Formula, Symmetry, Case, Functional, Atomic volume [Å3/atom]
NbMo3, P42/mmc, -, HSE06, 16.2
cubic Ga1 Mg1 Pd1 Y1, F-43m, -, r2SCAN, 19.5
hexagonal B8 V3 Zr1, P6/mmm, -, PBEsol, 8.2
monoclinic Si1 Ti1, P2_1/m, -, r2SCAN, 14.8
tetragonal Al1 Hf4 Ru1, I422, -, PBEsol, 19.1
trigonal Ag2 Ge2 La1 Sr1, P-3m1, -, SevenNet-0 (machine-learned potential), 25.3
cubic C4 Hf1 V3, Pm-3m, -, LDA, 9.5
trigonal K2 Na1 O9 Ta3, P-3m1, -, MACE-MPA-0 (machine-learned potential), 12.9
Au3VTe4, P-43m, -, LDA, 28.2
tetragonal Ag1 Au1 In1 Pt1, P4_2/mmc, -, optB88-vdW, 18.3
monoclinic Au2 C2 N2 O1 S1, Pm, (001)-plane biaxial strain: +1%, PET-OMat-S+D3(BJ) (machine-learned potential), 18.0
rhombohedral Cu1 Ni2 Pd1 Sc4, R-3m, -, r2SCAN+rVV10, 16.3